Computed values

Rb<sub>5</sub>CuO<sub>2</sub>(CO<sub>3</sub>) in Pmm2, orthorhombic | r2SCAN | m*<sub>h</sub>,a 1.2 m_e | hole eff. mass (c direction) 37 m_e | hole eff. mass (b direction) 50 m_e
PbCoPaO<sub>5</sub> in C2/c, monoclinic | r2SCAN+U | E(VB) − E(VB−1) in the spin channel of the valence-band maximum 0.27 eV